Simulation summary

Ti(C$_6$H$_6$)$_2$* on Si-terminated C54-TiSi$_2$(111) with 1.7 preadsorbed C$_6$H$_6$* per nm², cell cross-section 1.82 nm^2
functional: rev-vdW-DF2
nearest surface Si distance from adsorbate Ti: 2.91 Å
d$_{max}$(Ti-C) within the adsorbate: 2.36 Å
length of the longest C-C bond within the adsorbed species: 1.42 Å